First-principles data

Ti2CN (space group P4/mmm), (001)-plane biaxial strain: +3%, cell clamped out of plane
functional: GGA-PBE
density of states at the Fermi level: 0.357 states/eV per atom
mean Fermi velocity: 5.554 10⁵ m/s
energy relative to the unstrained cell: 34.29 meV/atom
mean in-plane stress, positive in tension: 16.81 GPa

NbPt2Se3S3, sheet
functional: PBE+D3(BJ)
density of states at the Fermi level: 0.359 states/eV per atom

TaV2MoCN3 (space group P3m1)
functional: GGA-PBEsol
density of states at the Fermi level: 0.280 states/eV per atom

TiTa (space group Cmmm)
functional: GGA-PBE
density of states at the Fermi level: 1.744 states/eV per atom
mean Fermi velocity: 3.672 10⁵ m/s